wurtzite-type AlN with lanthanum on 16.7% of the cation sites, filling adjoining basal planes sequentially, no applied stress or strain, modeled with an Al40La8N48 cell
functional: HSE06
clamped static relative permittivity perpendicular to the c axis: 11.71
low-frequency dielectric constant for E ∥ c, clamped cell: 12.32

wurtzite Al0.67Sc0.33N with 12.5% B on the cation sublattice, fully relaxed, single Al26Sc16B6N48 SQS
functional: r²SCAN+rVV10
clamped static relative permittivity perpendicular to the c axis: 10.58
low-frequency dielectric constant for E ∥ c, clamped cell: 16.50

wurtzite Al0.75Sc0.25N with 16.7% Y on the cation sublattice, (0001) film, equibiaxial strain -2%, one SQS realization, cell contents Al28Sc12Y8N48
functional: r2SCAN
remark: not checked against measurements
clamped static relative permittivity perpendicular to the c axis: 10.19
low-frequency dielectric constant for E ∥ c, clamped cell: 13.16

wurtzite AlN co-doped with Sr (4.17% of cation sites) and Zr (4.17% of cation sites), fully relaxed, single Al44Sr2Zr2N48 SQS
functional: LDA
clamped static relative permittivity perpendicular to the c axis: 8.90
low-frequency dielectric constant for E ∥ c, clamped cell: 11.43

wurtzite Al0.67Sc0.33N with 16.7% La on the cation sublattice, (0001) film, equibiaxial strain -1%, one SQS realization, cell contents Al24Sc16La8N48
functional: r2SCAN
remark: not checked against measurements
clamped static relative permittivity perpendicular to the c axis: 13.56
low-frequency dielectric constant for E ∥ c, clamped cell: 16.43

wurtzite AlN co-doped with Ca (8.33% of cation sites) and Zr (8.33% of cation sites), fully relaxed, single Al40Ca4Zr4N48 SQS
functional: r²SCAN+rVV10
clamped static relative permittivity perpendicular to the c axis: 9.01
low-frequency dielectric constant for E ∥ c, clamped cell: 11.29

wurtzite AlN with 25% Yb on the cation sublattice, fully relaxed, single Al36Yb12N48 SQS
functional: PBEsol
clamped static relative permittivity perpendicular to the c axis: 9.63
low-frequency dielectric constant for E ∥ c, clamped cell: 12.38

wurtzite Ga0.75Sc0.25N with In on 12.5% of the cation sites, stress-free, one quasi-random Ga30Sc12In6N48 cell
functional: HSE06
remark: not checked against measurements
clamped static relative permittivity perpendicular to the c axis: 10.26
low-frequency dielectric constant for E ∥ c, clamped cell: 12.36

wurtzite Zn0.67Mg0.33O with Ti on 2.08% of the cation sites and compensating vacancies on 2.08% of the cation sites, stress-free, one quasi-random Zn30Mg16TiO48 cell
functional: PBEsol
remark: not checked against measurements
clamped static relative permittivity perpendicular to the c axis: 8.19
low-frequency dielectric constant for E ∥ c, clamped cell: 9.52

wurtzite GaN with 16.7% Sc on the cation sublattice, fully relaxed, single Ga40Sc8N48 SQS
functional: PBEsol
remark: not checked against measurements
clamped static relative permittivity perpendicular to the c axis: 10.70
low-frequency dielectric constant for E ∥ c, clamped cell: 12.37

wurtzite Ga0.75Sc0.25N with 2.08% In on the cation sublattice, fully relaxed, single Ga35Sc12InN48 SQS
functional: LDA
remark: not checked against measurements
clamped static relative permittivity perpendicular to the c axis: 10.71
low-frequency dielectric constant for E ∥ c, clamped cell: 12.86

wurtzite Al0.75Sc0.25N with 8.33% Y on the cation sublattice, (0001) film, equibiaxial strain 0%, one SQS realization, cell contents Al32Sc12Y4N48
functional: LDA
remark: not checked against measurements
clamped static relative permittivity perpendicular to the c axis: 10.08
low-frequency dielectric constant for E ∥ c, clamped cell: 14.00

hexagonal wurtzite AlN with 8.33% anion-site P doping, no applied stress or strain, modeled with an Al48P4N44 cell
functional: LDA
clamped static relative permittivity perpendicular to the c axis: 8.82
low-frequency dielectric constant for E ∥ c, clamped cell: 11.19

wurtzite AlN with Mg on 4.17% of the cation sites and Ge on 4.17% of the cation sites, stress-free, one quasi-random Al44Mg2Ge2N48 cell
functional: r²SCAN+rVV10
clamped static relative permittivity perpendicular to the c axis: 7.84
low-frequency dielectric constant for E ∥ c, clamped cell: 9.22

wurtzite ZnO with 16.7% Mg on the cation sublattice, (0001) film, equibiaxial strain +2%, one SQS realization, cell contents Zn40Mg8O48
functional: r2SCAN
remark: not checked against measurements
clamped static relative permittivity perpendicular to the c axis: 8.36
low-frequency dielectric constant for E ∥ c, clamped cell: 9.52

w-AlN, no applied stress or strain
functional: r2SCAN
clamped static relative permittivity perpendicular to the c axis: 7.76
low-frequency dielectric constant for E ∥ c, clamped cell: 9.17